Calculated properties

At the r2SCAN on r2SCAN+rVV10 geometries level, an N atom (in C8H25N4Zr; bonded to H, 2 C and Zr) of reacted Zr(NMe2)4 (turned into C8H25N4Zr (with H from the slab, on O)) on β-Si3N4 (0001) with surface densities of 6.0 nm⁻² for OH and 6.0 nm⁻² for NH (adsorption density 0.67 nm⁻²) (remark: the surface is metastable, as it has a lower form; other products may be lower) shows a ground-state Bader charge of N of -1.21 e, a net Bader charge of the core-ionized nitrogen atom, core-hole charge included of -1.22 e and an adsorbate's uptake of Bader electrons in response to core ionisation (overstates the charge transfer) of 0.08.